ωB97M-V//r2SCAN+rVV10 run on fluorinated monoclinic HfO2(-111), with 18.3 F per nm², reaction Hf* + 4 F* + 3 Sn(acac)2(g) → Hf vacancy + HfF(acac)3(g) + 3 SnF(acac)(g) at a top Hf atom (originally bonded to 6 F; already out on the surface, 6.3 Å from its lattice site), in a rebuilt form of the surface, 1.31 nm² cell (remark: r2SCAN+rVV10 missed its lab check on which materials etch; the surface has many rebuilt forms, and lower ones may exist; the surface is metastable, as it has a lower form) finished: net reaction energy per atom removed = 1.59 eV